tantalum molybdenum sulfide Ta$_{4}$MoS$_{10}$ (R3m, no. 160), lattice fixed to that of Ta$_{4}$MoSe$_{10}$ by r²SCAN+rVV10 -> average distance from each atom to its closest neighbor 2.493 Å, average distance from the S site to its 3 nearest neighbors 2.494 Å
TiSiO4 (P21), on the lattice of SiGeO4 by HSE06 hybrid DFT -> average distance from each atom to its closest neighbor 1.689 Å, average distance from the Ti site to its 4 nearest neighbors 1.800 Å
Cu9AuSn2 (P4/mmm), on the lattice of Pd9AuSn2 by GGA-PBEsol -> average distance from each atom to its closest neighbor 2.731 Å, average distance from the Cu site to its 12 nearest neighbors 2.801 Å
Ni-Ag-Cu compound Ni$_{2}$AgCu$_{5}$ (C2/m, no. 12), +2% (010) biaxial strain, out-of-plane dimension fixed by GGA-PBEsol -> average distance from each atom to its closest neighbor 2.516 Å, d$_{min}$(Cu–first shell) 2.490 Å, largest Cu–ligand distance in the first coordination shell 2.725 Å
magnesium manganese selenide Mg$_{2}$MnSe$_{3}$ (Imm2, no. 44), collinear up-up-down state by GGA-PBEsol -> average distance from each atom to its closest neighbor 2.525 Å
mercury lead selenide HgPbSe (P3m1, no. 156), lattice fixed to that of HgSnSe by GGA-PBEsol -> average distance from each atom to its closest neighbor 2.923 Å, average distance from the Pb site to its 6 nearest neighbors 3.007 Å
cadmium zinc lead oxide CdZnPbO$_{4}$ (P2/m, no. 10), lattice fixed to that of CdZnSnO$_{4}$ by r2SCAN meta-GGA -> average distance from each atom to its closest neighbor 2.087 Å, average distance from the Pb site to its 6 nearest neighbors 2.148 Å
CdWSe4 (P2/c), on the lattice of MgWSe4 by GGA-PBEsol -> average distance from each atom to its closest neighbor 2.446 Å, average distance from the Cd site to its 6 nearest neighbors 2.734 Å
B2 ruthenium monoaluminide (Pm-3m, no. 221), [001]–[110] shear strain: +4.5% by r2SCAN meta-GGA -> average distance from each atom to its closest neighbor 2.528 Å, d$_{min}$(Ru–first shell) 2.528 Å, largest Ru–ligand distance in the first coordination shell 2.638 Å
NbAg3Zn2 (P4/mmm), on the lattice of NbPd3Zn2 by r2SCAN meta-GGA -> average distance from each atom to its closest neighbor 2.663 Å, average distance from the Ag site to its 12 nearest neighbors 2.758 Å
Ca2CdO3 (Immm), on the lattice of Ca2MgO3 by r2SCAN meta-GGA -> average distance from each atom to its closest neighbor 2.295 Å, average distance from the Cd site to its 6 nearest neighbors 2.320 Å
V-Fe-Pt-Ni compound V$_{2}$Fe$_{2}$PtNi$_{3}$ (I4mm, no. 107), lattice fixed to that of Mn$_{2}$Fe$_{2}$PtNi$_{3}$ by GGA-PBEsol -> average distance from each atom to its closest neighbor 2.480 Å, average distance from the V site to its 12 nearest neighbors 2.539 Å
indium gallium phosphide InGa$_{5}$P$_{6}$ (Pmm2, no. 25), [100]–[010] shear strain: +1.5% by GGA-PBEsol -> average distance from each atom to its closest neighbor 2.367 Å, d$_{min}$(In–first shell) 2.497 Å, largest In–ligand distance in the first coordination shell 2.521 Å
LaEuAg2Cu2Ge4 (C222), on the lattice of SrEuAg2Cu2Ge4 by GGA-PBEsol -> average distance from each atom to its closest neighbor 2.653 Å, average distance from the La site to its 16 nearest neighbors 3.317 Å
molybdic anhydride-II, +3% axial strain along [100] at fixed cross-section by r²SCAN+rVV10 -> average distance from each atom to its closest neighbor 1.759 Å, d$_{min}$(Mo–first shell) 1.676 Å, largest Mo–ligand distance in the first coordination shell 1.948 Å
W-Co-Al compound W$_{2}$Co$_{3}$Al$_{3}$ (P4mm, no. 99), lattice fixed to that of Ti$_{2}$Co$_{3}$Al$_{3}$ by r2SCAN meta-GGA -> average distance from each atom to its closest neighbor 2.509 Å, average distance from the W site to its 12 nearest neighbors 2.659 Å
In$_{3}$GaTeSe$_{3}$ (R3m, no. 160), -2.4% axial strain along [11-20] at fixed cross-section by HSE06+D3 -> average distance from each atom to its closest neighbor 2.636 Å, d$_{min}$(Se–first shell) 2.522 Å, largest Se–ligand distance in the first coordination shell 2.637 Å
orpiment (arsenious sulfide), -3.6% axial strain along [001] at fixed cross-section by r²SCAN+D3(BJ) -> average distance from each atom to its closest neighbor 2.256 Å, d$_{min}$(S–first shell) 2.247 Å, largest S–ligand distance in the first coordination shell 2.283 Å
Zn6Hg2S6TeSe (Imm2), +1.6% biaxial strain in the (001) plane, other dimensions held by HSE06 hybrid DFT -> average distance from each atom to its closest neighbor 2.420 Å, d$_{min}$(Te–first shell) 2.617 Å, largest Te–ligand distance in the first coordination shell 2.628 Å
Ga$_{7}$PAs$_{4}$Sb$_{2}$ (R3m, no. 160), lattice fixed to that of In$_{7}$PAs$_{4}$Sb$_{2}$ by r2SCAN meta-GGA -> average distance from each atom to its closest neighbor 2.636 Å, average distance from the Ga site to its 4 nearest neighbors 2.691 Å
barium zirconium oxide (BaZrO$_{3}$) (I4/mcm, no. 140), [110]–[001] shear strain: +4.5% by HSE06 hybrid DFT -> average distance from each atom to its closest neighbor 2.258 Å, d$_{min}$(Zr–first shell) 2.098 Å, largest Zr–ligand distance in the first coordination shell 2.100 Å
lead cadmium tin telluride Pb$_{2}$CdSnTe$_{4}$ (R3m, no. 160), uniaxial [0001] strain of -0.5% by HSE06 hybrid DFT (remark: doubtful: the cell may not be fully relaxed) -> average distance from each atom to its closest neighbor 3.151 Å, d$_{min}$(Cd–first shell) 3.055 Å, largest Cd–ligand distance in the first coordination shell 3.104 Å
Hg$_{5}$S$_{3}$Se$_{2}$ (Cm, no. 8), lattice fixed to that of Cd$_{5}$S$_{3}$Se$_{2}$ by r2SCAN meta-GGA -> average distance from each atom to its closest neighbor 2.563 Å, average distance from the Hg site to its 4 nearest neighbors 2.592 Å
Tm3PbB (Pm-3m), on the lattice of Tm3PbC by GGA-PBEsol -> average distance from each atom to its closest neighbor 2.611 Å, average distance from the B site to its 6 nearest neighbors 2.411 Å
triiron tetraselenide (Fe$_{3}$Se$_{4}$) (P6$_{3}$/m, no. 176), lattice fixed to that of Ti$_{3}$Se$_{4}$ by GGA-PBEsol -> average distance from each atom to its closest neighbor 2.336 Å, average distance from the Fe site to its 6 nearest neighbors 2.508 Å
scheelite scandium orthovanadate, -2.4% axial strain along [110] at fixed cross-section by HSE06 hybrid DFT -> average distance from each atom to its closest neighbor 1.784 Å, d$_{min}$(O–first shell) 1.702 Å, largest O–ligand distance in the first coordination shell 1.720 Å
WMo$_{3}$S$_{6}$Se$_{2}$ (Imm2, no. 44), [001]–[100] shear strain: +3.6% by r²SCAN+D3(BJ) -> average distance from each atom to its closest neighbor 2.410 Å, d$_{min}$(S–first shell) 2.387 Å, largest S–ligand distance in the first coordination shell 2.424 Å
In$_{4}$Al$_{3}$NAs$_{6}$ (R3m, no. 160), +4.5% (0001) biaxial strain, out-of-plane dimension fixed by r2SCAN meta-GGA -> average distance from each atom to its closest neighbor 2.488 Å, d$_{min}$(As–first shell) 2.472 Å, largest As–ligand distance in the first coordination shell 2.699 Å
V-Cu compound V$_{3}$Cu (Pm-3m, no. 221), lattice fixed to that of V$_{3}$Au by r2SCAN meta-GGA -> average distance from each atom to its closest neighbor 2.723 Å, average distance from the Cu site to its 12 nearest neighbors 2.723 Å
In-La-Pt compound In$_{2}$LaPt (Cmcm, no. 63), lattice fixed to that of Mg$_{2}$LaPt by r2SCAN meta-GGA -> average distance from each atom to its closest neighbor 2.894 Å, average distance from the In site to its 12 nearest neighbors 3.221 Å
yttrium silver antimonide YAg$_{2}$Sb (P6$_{3}$/mmc, no. 194), lattice fixed to that of YPd$_{2}$Sb by r2SCAN meta-GGA -> average distance from each atom to its closest neighbor 2.789 Å, average distance from the Ag site to its 11 nearest neighbors 2.968 Å
platinum zirconium titanium selenide PtZrTiSe$_{6}$ (Cm, no. 8), lattice fixed to that of HfZrTiSe$_{6}$ by r²SCAN+rVV10 -> average distance from each atom to its closest neighbor 2.547 Å, average distance from the Pt site to its 6 nearest neighbors 2.548 Å